First-principles data

Q: What does r2SCAN+rVV10 give for a tetragonal P4mm KNbO3(001) slab between two Rh-terminated RhAl(001) contacts held at the same potential (16 cation planes thick, ending in NbO2 below and KO above, CsCl-type RhAl strained to fit the film, abrupt single-domain model, polarized toward the top interface, reached by spontaneous reversal from the opposite polarity, at the interface that the polarization points away from) (remark: not checked against measurements; the electrode is strained by up to 5.6%)?
A: The areal density of contacts from the film's O to the electrode's Rh is 12.7 per nm², the shortest length of contacts from the film's O to the electrode's Rh is 2.11 Å, the mean length of contacts from the film's O to the electrode's Rh is 2.11 Å, the areal density of contacts from the film's Nb to the electrode's Rh is 25.4 per nm², the shortest length of contacts from the film's Nb to the electrode's Rh is 2.95 Å and the mean length of contacts from the film's Nb to the electrode's Rh is 2.95 Å.